DFT results

[DFT (r2SCAN)] V12MnAl3 (Pmmm), neutral V vacancy (site 2 of 5), 32-atom cell: mean outward shift of the defect site's first shell of neighbours = -0.024 Å, largest shift of a host atom = 0.116 Å
[DFT (r2SCAN)] ordered AlAs0.5Sb0.5 (C2/m, No. 12): density of states within about 0.4 eV of the Fermi level = 0.335 states/eV per atom
[DFT (r2SCAN)] Y4CS3 (I4/mmm), I substituting for S (site 1 of 2), 1 in 12: density of states within about 0.4 eV of the Fermi level = 0.315 states/eV per atom
[DFT (r2SCAN)] CsNaMgO2(001) (C2/c, No. 15), 9.7 Å film: ionization energy = 3.3 eV
[DFT (PBEsol)] Rb3BiS4 (I-43m, No. 217): volume = 32 Å³/atom
[DFT (r2SCAN)] CuCdAlTe3(010) (Cm, No. 8), 8.7 Å film: theoretical band gap = 1.5 eV
[vdW-DF] Sr2ScBiO6(11-20) (R-3, No. 148), 8.7 Å film (remark: doubtful: it includes the strain energy of another functional's geometry): surface energy = 1.2 J/m2
[r²SCAN+SOC] HfNi7As2(100) (I4/mmm, No. 139), 7.4 Å film: density of states within about 0.2 eV of the Fermi level = 0.737 states/eV per atom
[DFT (LDA)] Sc5GeS5, (100)-oriented film, about 11 Å thick (on the ordered crystal's own axes): work function = 4.0 eV
[hybrid DFT (HSE06)] Mg6IrPd2 (P-3m1, No. 164), neutral Pd vacancy defect, 36-atom cell: density of states within about 0.4 eV of the Fermi level = 0.306 states/eV per atom
[DD-RSH-CAM] Ti3Fe5RuSi3 (Imm2, No. 44): theoretical band gap = 1.7 eV
[DFT (PBEsol)] ScBi2AlO6 (P21/c, No. 14): formation energy = -2.3 eV/atom
[DFT (r2SCAN)] Hf4NbN4 (I4/m), neutral H interstitial, 36-atom cell: largest shift of a host atom = 0.042 Å
[DFT (PBEsol)] BaAu6Ge (R-3m, No. 166): elastic constant C33 = 117.9 GPa, elastic constant C44 = 5.19 GPa, Poisson's ratio (Hill average) = 0.423
[r²SCAN+rVV10] ZrTi2Te6 (P-31m, No. 162): lattice constant a = 6.702 Å, lattice constant c = 6.630 Å, density = 6.133 g/cm³, mean distance to the nearest neighbour = 2.798 Å, mean distance from Ti to its 6 nearest neighbours = 2.788 Å
[r²SCAN+D3(BJ)-ATM] Cu6InO8Cl (Fm-3m), neutral He interstitial, 32-atom cell: density of states within about 0.4 eV of the Fermi level = 0.447 states/eV per atom
[PET-OMAD-S (machine-learned potential)] V8Ir (I4/mmm, No. 139): formation energy = -0.2 eV/atom
[DD-r²SCANH] Na3MgHP2O8 (P-1, No. 2): theoretical widest gap near the Fermi level = 9.590 eV, theoretical gap between filled and empty levels = 9.590 eV
[DFT (r2SCAN)] RbK2BiI6 (R3), Sr substituting for K (site 1 of 2), 1 in 8: lattice constant a = 8.671 Å, lattice constant c = 23.12 Å, mean distance from the doped site to its 6 nearest neighbours = 3.310 Å, change in volume per atom = -0.031 %
[HISS] Zr2Ti5N7 (I4/mmm): density of states within about 0.4 eV of the Fermi level = 0.301 states/eV per atom
[hybrid DFT (HSE06)] Ca2Pd3Sb2(100) (C2/m, No. 12), 14.9 Å film (remark: doubtful: it includes the strain energy of another functional's geometry): surface energy = 0.7 J/m2
[DFT (PBEsol)] SrRuPb2O6 (P21/c) (remark: without LO-TO splitting): highest zone-center phonon frequency = 642 cm-1
[PET-OMat-S (machine-learned potential)] HfCoAl (P-62m), (10-10) surface, 5.9 Å film: surface energy = 2.0 J/m2
[BEEF-vdW] Co2Pt2Ni3 (C2/m, No. 12): density of states within about 0.2 eV of the Fermi level = 1.042 states/eV per atom, spin polarisation near the Fermi level = -71.13 %, largest spin moment on one atom = 1.798 μB
[hybrid DFT (HSE06)] L12 Fe3Al (Pm-3m, No. 221): volume = 13 Å³/atom
[hybrid DFT (HSE06)] ordered Hf0.5Ti0.5Nb2Ga3 (C2/m, No. 12): density of states within about 0.4 eV of the Fermi level = 0.353 states/eV per atom, energy of mixing from TiNb2Ga3 and HfNb2Ga3 in the Cmmm structure = 7.818 meV/atom
[DFT (LDA)] trirutile MgTa2O6, Sc substituting for Ta, 1 in 8 (remark: doubtful: the moment doesn't fit the electron count, so bands are partly filled on this k-mesh): net spin moment of the cell = 0.671 μB, largest spin moment on one atom = 0.099 μB
[DFT (r2SCAN)] CaRhGa3 (I4mm), Si substituting for Ga (8-fold site), 1 in 15: lattice constant a = 4.218 Å, lattice constant c = 10.64 Å, mean distance from the doped site to its 8 nearest neighbours = 2.744 Å, change in volume per atom = -0.663 %
[hybrid DFT (HSE06)] Mg4Au3Ga(110) (P4/mmm, No. 123), 11.6 Å film: density of states within about 0.2 eV of the Fermi level = 0.284 states/eV per atom
[CHGNet 0.3.0 (machine-learned potential)] Rh2O3 (Pbcn), (100) surface, 7.2 Å film: surface energy = 0.6 J/m2
[DFT (PBEsol)] YScCr2O8 (I-4m2, No. 119): transverse speed of sound in a polycrystal = 3.452 km/s, elastic Debye temperature = 501.4 K
[DFT (PBEsol)] CsRbHCl (R3m, No. 160), neutral Cs self-interstitial, 28-atom cell, from the pure elements: formation energy = 2.0 eV